First-principles data

PBEsol predicts that PdNiGeSi (space group #31) has a resistivity ρ at 300 K of 13.7 uOhm cm. PBEsol gives LaInAlGe2 (space group P3m1) (on the lattice of SrInAlGe2) a resistivity ρ at 300 K of 47.8 uOhm cm. r2SCAN predicts that NbZrTi₂N₄ (space group #25) has a resistivity ρ at 300 K of 34.1 uOhm cm. r2SCAN gives TiPdSi (space group #187) a resistivity ρ at 300 K of 25.8 uOhm cm. r2SCAN predicts that phi-AgIn₂ (space group #140) has a resistivity ρ at 300 K of 13.8 uOhm cm. r2SCAN gives InAl3 (space group Cmmm) a resistivity ρ at 300 K of 5.1 uOhm cm. r2SCAN gives WAg (space group #129) a resistivity ρ at 300 K of 16.9 uOhm cm. r2SCAN gives SrScZn₂Ga₂ (space group #164) a resistivity ρ at 300 K of 26.1 uOhm cm. PBEsol gives AuInSn (space group P42/mmc) a resistivity ρ at 300 K of 12.9 uOhm cm. r2SCAN predicts that Sc₃Ir₂Cu (space group #123) has a resistivity ρ at 300 K of 12.6 uOhm cm. r2SCAN predicts that IrRuSi₂ (space group #31) has a resistivity ρ at 300 K of 46.0 uOhm cm. When HfB2 (P6/mmm) is measured, the resistivity is 9 μΩ cm (hexagonal). PBEsol gives AlB2-type HfB2 (space group P6/mmm) a resistivity ρ at 300 K of 4.7 uOhm cm.